First-principles data

Crystal	System	Functional	Remark	EB(Ir 4f7/2) (EF = 0, calibrated to one experimental line) [eV]	Ir 4f7/2 binding energy shift relative to the substrate peak [eV]
adsorbate-free Ir (111) facet	surface Ir atom (bonded to 9 Ir, and to Cl of the adsorbate; level with the adsorbate-free surface's top heavy atom; one of 6 alike) beside reacted Cl2 (split into 2 × Cl (on Ir)), surface coverage 0.98 nm⁻²	PBEsol ΔSCF on r2SCAN+rVV10 geometries	other products may be lower	60.48	-0.33